DFT results

With r²SCAN+SOC, we obtain for a gallium-on-germanium substitution (site 3 of 3) in lanthanum platinum silver germanide (La2Pt3AgGe4) (space group C222, no. 21) (site fraction 1/12) (remark: doubtful: it includes the strain energy of another functional's geometry) a substitution energy of 0.03 eV.
With HSE12, we obtain for BaHOCl(010) surface (space group Pnma, no. 62) (9.5 Å thin film) a calculated band gap of 6.06 eV.
Calculations on the Zn-Ga-Bi compound ZnGaBi (space group F-43m, no. 216) with DFT-PBEsol yield a bulk modulus of 54 GPa.
With DFT-PBEsol, we obtain for Zr5C2N3(110) surface (space group I4/mmm, no. 139) (6.9 Å thin film) a density of states within about 0.2 eV of the Fermi level of 0.272 states/eV per atom.
Calculations on L21 ScCu2Al(110) surface (8.7 Å thin film) with AM05 yield a density of states within about 0.2 eV of the Fermi level of 0.559 states/eV per atom.
With rev-vdW-DF2, we obtain for a (100)-oriented surface of lanthanum zinc arsenide (LaZnAs2) (space group P4/nmm, no. 129) (4.1 Å thin film) a calculated band gap of 0.00 eV.
With DFT-r2SCAN, we obtain for a neutral arsenic antisite on the germanium site in AgGeAsO5 (space group C2/c, no. 15) (pure-element reservoirs, 32-atom supercell) a formation energy of 2.93 eV.
Calculations on ruthenium zinc oxide (RuZnO4) (space group P2/c, no. 13) with DFT-r2SCAN yield a calculated band gap of 0.00 eV.
Calculations on a neutral hydrogen interstitial defect in Nb2CN (space group P3m1, no. 156) (32-atom supercell) with DFT-r2SCAN yield a density of states within about 0.4 eV of the Fermi level of 0.350 states/eV per atom.
With DFT-PBEsol, we obtain for a (100) thin film of YMnSiN (film thickness ~7 Å, plane indexed on the ordered lattice, Ni replacing the outermost Mn atoms) a net magnetic moment of 0.17 μB/atom.
With HISS, we obtain for a neutral Cr-on-B antisite in Cr3B2 (space group P4/mbm) (30-atom cell) a density of states within about 0.4 eV of the Fermi level of 0.361 states/eV per atom.
With MACE-MPA-0 (machine-learned potential), we obtain for a (0001)-oriented surface of copper nickel germanide (Cu2Ni3Ge2) (space group R-3m, no. 166) (12.3 Å thin film) a surface energy of 1.18 J/m2.
Calculations on Ti substituting for Sn in SnSiO4 (space group Cmmm) (1 in 4) with DFT-HSE06 yield a lattice constant a of 6.240 Å, a lattice constant b of 6.379 Å, a lattice constant c of 2.893 Å, a mean distance from the doped site to its 6 nearest neighbours of 1.950 Å and a change in volume per atom of -1.989 %.
With DFT-PBEsol, we obtain for a (11-20)-oriented surface of Ba-Ga-Al compound BaGaAl (space group P-6m2, no. 187) (13.3 Å thin film) a density of states within about 0.2 eV of the Fermi level of 0.796 states/eV per atom.
With DFT-HSE06, we obtain for a (101)-oriented surface of barium manganese germanide (BaMn2Ge2) (space group I4/mmm, no. 139) (11.5 Å thin film) (remark: doubtful: it includes the strain energy of another functional's geometry) a surface energy of 0.86 J/m2.
Calculations on a (110)-oriented surface of Ag-Zn-Ga compound AgZn2Ga (space group P4/mmm, no. 123) (7.2 Å thin film) with DFT-HSE06 yield a work function of 4.36 eV.